monoclinic SiGe5O12 (space group Cm) / rigid-ion Morse (force field) / Debye temperature derived from elastic moduli: 340.1 K